Computed values

According to PBEsol + non-self-consistent spin-orbit coupling on rescaled r2SCAN geometries, a free-standing wire, 0.8 nm across and running along [110], of tetragonal diplatinum silicide (I4/mmm) (Pt12Si6 per period, 18 atoms in total) has a calculated bandgap of 0.05 eV.
According to HSE06 on r2SCAN geometries, hexagonal chromium disilicide (P6_222) (C40 crystal, stretched in the [10-10] direction, cell otherwise free to relax) (remark: on a coarse k-mesh that may miss the band edges) has an energy gap Eg at the strain of maximum r2SCAN stress of 0.78 eV.
At the r2SCAN level, cubic sodium chloride (Fm-3m) ((110)[1-10] shear loading, all other σij = 0) (remark: on a k-mesh that may miss the band edges; past the first instability in r2SCAN) shows a calculated E_gap (shear strain = 14.9%) of 5.78 eV, a calculated E_gap (shear strain = 15.8%) of 5.76 eV, a calculated E_gap (shear strain = 16.6%) of 5.74 eV, a calculated E_gap (shear strain = 17.5%) of 5.72 eV, a calculated E_gap (shear strain = 18.4%) of 5.69 eV and a calculated E_gap (shear strain = 19.2%) of 5.67 eV.
At the r2SCAN level, an ordered alloy with Pb substituting for 1 of 16 Ge atoms in germanium (Fd-3m) (neutral Ge15Pb supercell, space group F-43m, (111)[11-2] shear, all other stress components relaxed) (remark: on a k-mesh that may miss the band edges) shows a calculated HOMO–LUMO gap under 38.5% shear strain (zero if the impurity introduces free carriers) of 0.00 eV.